Computed values

Q: What does r2SCAN+rVV10 give for Pb substituting for Ge in tetragonal La4GeAs2 in I-42d (1 in 4)?
A: The substitutional energy is 0.6 eV.